Computed values

WTiSiGe3 [Cm] by r2SCAN -> ⟨dNN⟩ (Ti site, 10-fold coordination) 2.715 Å
TaNbTiSi6 [P2] by r2SCAN -> ⟨dNN⟩ (Ti site, 10-fold coordination) 2.680 Å